Q: What does transition-state theory on r2SCAN+rVV10 give for bis(ethylcyclopentadienyl)ruthenium adsorbed on a full inhibitor layer of p-toluidine (bound by toluidine → C7H8N* + ½ H2; 4.0 per nm²), less one molecule per cell, on clean Cu(111) (supercell area of 1.48 nm²) (remark: not checked against measurements; with estimated vibrations)?
A: The Arrhenius activation energy of molecular desorption (250 °C) is 0.71 eV, the log10 of the prefactor of molecular desorption in s⁻¹ (250 °C) is 18.2, the log10 of the rate constant of molecular desorption in s⁻¹ (150 °C) is 9.8, the log10 of the rate constant of molecular desorption in s⁻¹ (250 °C) is 11.4 and the log10 of the rate constant of molecular desorption in s⁻¹ (350 °C) is 12.5.

Task: estimate the r2SCAN+rVV10 result for tricarbonyl(2,3-dimethylbutadiene)ruthenium adsorbed on Ru(0001)-(2×2)-O (0.25 ML, hcp sites) (supercell area of 1.01 nm²).
Answer: shortest distance from the molecule's Ru to the surface's Ru 2.72 Å

Task: estimate the rev-vdW-DF2//r2SCAN+rVV10 result for the reaction Ru(C6H6)(chd·H)* + H2 → RuH(C6H6)(chd·H)* + H* (with that H on an atom that held the fragment) on amorphous HfO2 surface with an OH density of 6.7 nm⁻² and chemisorbed O-Ru(C6H6)(chd·H)* formed when Ru(C6H6)(chd) reacts at O-H* with H transferred to the chd ligand (supercell area of 1.19 nm²) (remark: not checked against measurements; a barrierless path may exist; a lower path may exist; one patch of a glass that a learned potential made).
Answer: activation barrier (from the adsorbed state) 1.83 eV and transition-state energy (relative to the separated reactants) 1.69 eV

Task: estimate the rev-vdW-DF2//r2SCAN+rVV10 result for the reaction [C3H4F3S]* + MoCl5 → Cl* + [C3H4F3S]MoCl4 at a full inhibitor layer of CF3C2H4SH (bound by CF3C2H4SH → C3H4SF3* + ½ H2; 6.1 per nm²) on clean W(110) (supercell area of 1.48 nm²) (remark: not checked against measurements; the top may be a constrained point on the way into the layer).
Answer: transition-state energy (relative to the separated reactants) 5.79 eV